r2SCAN run on orthorhombic Ca4SiS2 [Cmmm] (remark: the magnetic order is undecided) finished: net spin moment = 0.08 μB per atom
r2SCAN run on tetragonal Sr5Ge3(112) surface [P4/ncc] (remark: on (112), C next to Sr, H to Ge and Sr) finished: energy barrier for dissociating gaseous CH4 on the surface (r²SCAN) = 0.72 eV, r2SCAN CH4* dissociation barrier = 0.87 eV, r2SCAN saddle-point energy for CH4 dissociation = 0.72 eV, r2SCAN dissociative adsorption energy of CH4 (adjacent fragments) = -0.25 eV
r2SCAN run on trigonal Zn2Rh2NiFe [P-3m1] finished: density = 9.79 g/cc, crystal binding energy relative to isolated atoms = 4.20 eV/atom, D(EF) = 0.227 per eV per atom
r2SCAN run on Cs2CuPdCl5 [P4/mmm] finished: E_form = -1.40 eV/atom